DFT results

Within r2SCAN meta-GGA, orthorhombic GeTaN3 (Pnma) is found to have an energy of formation of -0.7 eV/atom.
Within r2SCAN meta-GGA, Zn3PtO5 (P63/mmc) is found to have a volume of 12 Å³/atom.
orthorhombic Mn2MoF7 (C2221) was studied in r2SCAN+U, where its net moment equals 0.0 μB/atom.
monoclinic Y2Co2Se5 (C2/c) was studied in r2SCAN+rVV10, where its largest atomic moment equals 2.27 μB, its magnetisation equals 0.00 T and its lead of parallel spins over the best other order equals -74 meV per magnetic atom.
BeSi2Sb2 (C2/c) was studied in r2SCAN+rVV10, where its density equals 4.40 g/cm³, its energy above competing phases equals 50 meV/atom and its cohesive energy equals 3.77 eV/atom.
tetragonal MnAuNbS4 (P4/nmm) was studied in r2SCAN+rVV10, where its density equals 5.87 g/cm³, its energy above competing phases equals 275 meV/atom, its cohesive energy equals 4.38 eV/atom and its states at Fermi level equals 0.36 per eV per atom.
Within r2SCAN meta-GGA, SrScZrN3 (P2/c) is found to have a net moment of 0.0 μB/atom.
Within r2SCAN meta-GGA, tetragonal SnGe2 (P42/ncm) is found to have an energy of formation of 0.1 eV/atom.
Within r2SCAN meta-GGA, monoclinic Ba2SrNb2As4 (P21/c) is found to have a volume of 29 Å³/atom.
triclinic ReCoCu2AuGe (P1) was studied in r2SCAN meta-GGA, where its density equals 12.87 g/cm³, its energy above competing phases equals 74 meV/atom, its cohesive energy equals 4.54 eV/atom and its states at Fermi level equals 0.37 per eV per atom.
Within r2SCAN+U, orthorhombic CuGa2O4 (Pmma) is found to have a shear modulus of 67 GPa and a Young's modulus of 180 GPa.
tetragonal MoSbO4 (I41md) was studied in HSE06 hybrid DFT, where its energy of formation equals -1.5 eV/atom.
triclinic Mg3Au2Al5 (P-1) was studied in r2SCAN meta-GGA, where its volume equals 18 Å³/atom.
hexagonal ScRhP (P-62m) was studied in r2SCAN meta-GGA, where its bulk modulus equals 176 GPa.
hexagonal WMo2N6 (P63/mmc) was studied in r2SCAN meta-GGA, where its net moment equals 0.0 μB/atom.
Within r2SCAN meta-GGA, Ba3MoTc2O9 (P63/mmc) is found to have a net moment of 0.0 μB/atom.
orthorhombic SrLa2CuO5 (Pnnm) was studied in r2SCAN meta-GGA, where its volume equals 16 Å³/atom.
monoclinic CuAl2Sn2P5 (C2) was studied in r2SCAN+rVV10, where its energy of formation equals -0.3 eV/atom.
Within r2SCAN+U, Ca4NiO5 (Immm) is found to have a volume of 13 Å³/atom.
Within r2SCAN meta-GGA, cubic LiPdH3 (Pm-3m) is found to have a shear modulus of 42 GPa and a Young's modulus of 109 GPa.
Within r2SCAN meta-GGA, monoclinic Sc3ZrO (Cm) is found to have a volume of 19 Å³/atom.
monoclinic SrS3O9 (C2) was studied in GW (G₀W₀@r2SCAN), where its calculated band gap equals 7.0 eV.
Within r2SCAN meta-GGA, RbSbO3 (R-3) is found to have a net moment of 0.0 μB/atom.
Within r2SCAN meta-GGA, RbNaCoMnSe3 (P-1) (remark: the magnetic order is undecided) is found to have a largest atomic moment of 4.20 μB, a magnetisation of 0.03 T, a size of the spin polarisation at Fermi level of 37 % and a lead of parallel spins over the best other order of -165 meV per magnetic atom.